First-principles data

Calculations on RuAl (CsCl prototype), Σ5 (210)[001] symmetric tilt GB, Cu on Ru site (lowest-energy site, one solute atom per 1.19 nm²) with DFT (r2SCAN) yield a shortest Cu-Al distance from the solute of 2.35 Å, a shortest Cu-Ru distance from the solute of 2.56 Å, a Bader charge of the Cu solute of -0.20 e and a Voronoi volume of the Cu solute of 14.9 Å³.